| compound | symmetry | system | method | remark | result |
|---|---|---|---|---|---|
| monoclinic hafnium dioxide | - | (S_O + Sr_Hf) complex, charge +1, spin 1/2, on the O site with 3 Hf at a mean 2.08 Å, about C1 symmetry, nucleus: S with 2 O at 1.66 to 2.03 Å, 3 Hf at 2.49 to 3.31 Å and 1 Sr at 2.74 Å, part of the defect and with the most spin | HSE | this charge is never the stable one | ³³S quadrupolar coupling constant CQ -49.1 MHz; ηQ 0.89; atomic spin population (Voronoi partitioning) 0.485 electrons; atomic s spin population ρs (PAW sphere) 0.045 electrons; atomic p spin population ρp (PAW sphere) 0.294 electrons; atomic d spin population ρd (PAW sphere) 0.012 electrons |
| low quartz (silicon dioxide) | - | (Al_Si + Hf_Si) complex, charge 0, spin 1/2, about C1 symmetry, nucleus: Si with 4 O at 1.60 to 1.62 Å, 5.46 Å from the atom with the most spin | r2SCAN on HSE06 geometries | HSE06, which gave the structure, may spread the hole too far; the isotropic part lacks core polarization | ²⁹Si isotropic hyperfine coupling constant 1.28 MHz; b(²⁹Si) (A∥ = a + 2b) -0.28 MHz |
| transfer of H from adsorbed Ir(Me-amd)(CO)₂ to the surface, giving Ir(CH₃NC(CH₃)NCH₂)(CO)₂* and H*, on Ir(111) carrying 23.6 B per nm² | - | 1.61 nm² cell, Me-amd: N,N'-dimethylacetamidinate | RPBE//rev-vdW-DF2 | this method puts whole depositions too far uphill; the surface itself rearranges; the layer rearranges into a higher form than its reference, and a lower one may exist; the search may have missed a lower arrangement of the layer | reaction energy with each species adsorbed separately -1.98 eV |
| wurtzite AlN | P63mc | B on Al's site next to C on N's site, charge -1, Cs symmetry, atom: the defect's B, with 1 C and 3 N as neighbours | r²SCAN | - | highest single-atom vibrational wavenumber with all other atoms frozen 730 cm^-1; middle principal Einstein frequency of the atom with the rest of the lattice held fixed 551 cm^-1; lowest principal Einstein frequency of the atom with the rest of the lattice held fixed 505 cm^-1 |
| the reaction (CH3)2NNH2* → CH3N(CH2)NH2* + H* on Rh(111) precovered with 1.9 (Cp) per nm² | - | 1.57 nm² cell | rev-vdW-DF2 | - | d(C–H) at the transition state for the bond being cleaved 1.55 Å; imaginary frequency of the transition state (magnitude, rigid slab) 953 cm^-1; net Bader charge of the adsorbate at the transition state 0.14 e; ΔZPE‡ (forward) -0.16 eV |
| β-Si₃N₄(10-10) slab, initially clean, following replacement of nitrogen by bromine (2.3 N nm⁻², 3 Br for each) | - | simulation cell with a 1.32 nm² cross-section parallel to the surface | HSE06//r2SCAN+rVV10 | a rebuilt layer, which a real surface needn't reach | E_vac(modified) − E_vac(unmodified), each relative to the potential deep in the slab -0.03 eV |
| hydroxylated (0001) slab of hexagonal La₂O₃ (OH coverage: 10.0 nm⁻²) | - | C atom (in C7H12NOZr; bonded to H, 2 C and Zr; one of 5 alike) of the adsorbed product of the step O-Zr(C5H5)(NMe2)2* + H2O → O-Zr(C5H5)(NMe2)(OH)* + HNMe2 (earlier: ZrCp(NMe2)3 binds at O-H and loses NMe2 as HNMe2), adsorbate coverage of 0.83 per nm² | r2SCAN on r2SCAN+rVV10 geometries | one of several forms of this termination; the surface is metastable, as it has a lower form; the product may have lower forms | atoms-in-molecules (AIM) charge on C in the ground state -0.15 e; spread of the C 1s initial-state shifts across like atoms (highest minus lowest) 0.08 eV |
| bare Mo(110) | - | C atom (bonded to H and 2 C, and to 2 Mo of the surface) of intact adsorbed NiCp2, coverage 0.89 per nm² | r2SCAN on r2SCAN+rVV10 geometries | partly dissociated, with a bond stretched by over 18%; at best metastable, as a reacted form is lower | atoms-in-molecules (AIM) charge on C in the ground state -0.30 e; Q_Bader of C (final state, incl. core-hole charge) -1.17 e; increase in the adsorbate's Bader electron population with the core hole (an overestimate of the charge transfer) 0.84 |